Computed values

According to DFT (PBEsol), the (100) surface of MnPd8 (I4/mmm) (8.2 Å film) has a surface formation energy of 2.04 J/m².